First-principles data

TaTiSi [P-62m] by r2SCAN -> formation energy -0.65 eV/atom
MoRuCoAl [Pmmm] by r2SCAN -> formation energy -0.24 eV/atom
GaZnSr$_2$ [R3m] by PBEsol -> formation energy -0.28 eV/atom
Ta2RuCo3Ni2 [Cmmm] by mBEEF (remark: doubtful: it includes the strain energy of another functional's geometry) -> formation energy -0.28 eV/atom
CaNi2Sb2 [I4/mmm] by PET-OMat-S (machine-learned potential) -> formation energy -0.47 eV/atom
Sn5CdTe6 [C2/m] by HSE06 (remark: doubtful: it includes the strain energy of another functional's geometry) -> formation energy -0.29 eV/atom
AuMn$_4$C$_2$As [P-6m2] by vdW-DF-cx -> formation energy -0.08 eV/atom
Co$_3$RhP [Pm-3m] by r2SCAN -> formation energy 0.47 eV/atom
Ti$_2$Ge [I4/mcm] by HSE06 -> formation energy -0.63 eV/atom
CaSnCl6 [R-3] by SCAN+rVV10 -> formation energy -1.74 eV/atom
K2Al2O2TeS [Pmm2] by r2SCAN -> formation energy -1.64 eV/atom
Ag9Cu [P4/m] by SevenNet-0 (machine-learned potential) -> formation energy 0.03 eV/atom
Ru$_2$GeSi [P2$_1$] by r2SCAN -> formation energy -0.45 eV/atom
NiCo$_2$Ti$_3$Si$_3$ [P3m1] by r2SCAN -> formation energy -0.46 eV/atom
Zr$_3$Sr$_2$O$_8$ [C2/m] by HSE06 -> formation energy -3.47 eV/atom
LuLiSn2 [P4/nmm] by PET-OMAD-S (machine-learned potential) -> formation energy -0.48 eV/atom
AlCu$_2$Ta [P6$_3$/mmc] by RPA@r2SCAN -> formation energy -0.03 eV/atom
BaSrBi2O6 [Cm] by MS1 -> formation energy -1.88 eV/atom
Sn$_2$MoHfS$_8$ [C2/m] by BEEF-vdW (remark: doubtful: it includes the strain energy of another functional's geometry) -> formation energy -0.69 eV/atom
RuCo2GeSi2 [Amm2] by PET-OMat-S (machine-learned potential) -> formation energy -0.30 eV/atom
Nb$_2$RuCu [P4/mmm] by PET-OMat-S (machine-learned potential) -> formation energy 0.01 eV/atom
V$_2$Lu [P6/mmm] by r2SCAN -> formation energy 0.41 eV/atom
Zn$_2$Ni$_4$HfGe [P4/mmm] by PBEsol -> formation energy -0.34 eV/atom
SnPb$_4$Se$_3$Te$_2$ [R-3m] by r2SCAN -> formation energy -0.55 eV/atom
Si$_7$C$_6$Ge [R3m] by r2SCAN+rVV10 -> formation energy -0.14 eV/atom
Ni$_3$CeB$_2$ [P6/mmm] by PBEsol -> formation energy -0.39 eV/atom
Cu4 Pb4 S1 Se4 Te1 [No. 2] by MACE-MPA-0 (machine-learned potential) -> formation energy -0.30 eV/atom
Cd3Zn2S5 [I-4m2] by PET-OMAD-S (machine-learned potential) -> formation energy -0.70 eV/atom
Cs2CrF2I4 [I4/mmm] by r2SCAN -> formation energy -1.75 eV/atom
Al$_2$CrMo$_3$C$_2$ [P3m1] by RPA@r2SCAN -> formation energy -0.19 eV/atom
GaAu$_3$Ca$_2$ [R-3m] by LDA -> formation energy -0.69 eV/atom
Zn$_8$HgBeSe$_6$Te$_4$ [C2] by SOGGA -> formation energy -0.46 eV/atom